Computed values

compound & symmetry & case & functional & remark & result \\
\hline
Ba5MgAg2 & I4/mcm & - & r²SCAN & - & ρ × λ (worst axis) 59.6 ×10⁻¹⁶ Ω m²; transport spin polarization Pt 34 % \\
C8H24MnN2Se10Sn4 & No. 82 & Sn-119 Mossbauer data & r2SCAN+rVV10 & - & δ(Sn) relative to CaSnO3 or SnO2 1.55 mm/s; Mössbauer quadrupole splitting of tin 0.61 mm/s; principal component of the electric field gradient at the tin site -7.24 ×10²¹ V/m²; electric field gradient asymmetry η at the tin nucleus 0.31 \\
I8K2Nb & No. 12 & - & r2SCAN+rVV10 & - & principal component of the electric field gradient at the potassium site -1.71 ×10²¹ V/m²; electric field gradient asymmetry η at the potassium nucleus 0.88; magnitude of the K quadrupole coupling constant 2.49 MHz; max. NQR freq. (K) 1.40 MHz; principal component of the electric field gradient at the niobium site 3.15 ×10²¹ V/m²; electric field gradient asymmetry η at the niobium nucleus 0.84 \\
Y3AgZn8 & R3m & - & r²SCAN & - & Drude plasma frequency 3.30 eV; RMS Fermi velocity 4.08 ×10⁵ m/s; ρ0 × λ 19.7 ×10⁻¹⁶ Ω m²; minimum plasma energy ħω_p 2.95 eV; largest principal value of ωp 3.46 eV; ρλ along the most favorable axis 17.7 ×10⁻¹⁶ Ω m² \\
Ca4H10Pu & No. 166 & - & r²SCAN & - & ρ × λ (worst axis) 734 ×10⁻¹⁶ Ω m²; transport spin polarization Pt 1 % \\
SrCaAu2Zn2 & P-3m1 & - & r²SCAN & - & modulus of elasticity in shear 18.3 GPa; elastic modulus 49.5 GPa; negative ratio of transverse to axial strain 0.35; crystal density 7.72 g/cm^3; hydrostatic bulk modulus 50.0 GPa; universal anisotropic index 0.41 \\
RhSSe2Y4 & No. 10 & - & r²SCAN & - & mean atomic volume 23.5 A^3/atom \\
K2MgPuSe4 & No. 10 & - & r2SCAN+rVV10 shifted to the HSE06 gap & - & calculated optical absorption onset relative to Eg 0.11 eV; lowest photon energy with direct absorption coefficient α_dir ≥ 10 μm⁻¹ 1.97 eV; linear absorption coefficient (direct transitions, 589 nm) 9.5 per μm; maximum theoretical PV efficiency for a 0.5-micrometer-thick absorber (direct absorption only) 27.1 % \\
F6Fr2KSm & No. 225 & - & HSE06 & 4f levels left out & calculated smallest direct gap 8.17 eV; bandgap calculated with spin–orbit coupling (SOC) 8.08 eV; calculated minimum direct band gap with spin-orbit coupling 8.08 eV \\
RbKZnH4 & Cmcm & - & r²SCAN & - & hole effective mass along [001] 0.58 m₀; effective hole mass parallel to a 1.4 m₀; mh* along b 3.5 m₀ \\
In3Sc2Zn3 & No. 6 & - & r²SCAN & - & spectral extent of optical hyperbolicity 0.00 eV; mean interband ε″ (800–2500 nm) 38 \\
HfK2O8P2 & No. 147 & - & r²SCAN & - & effective mass of conduction electrons within the a–b plane 0.63 m₀; c-axis electron effective mass 0.69 m₀ \\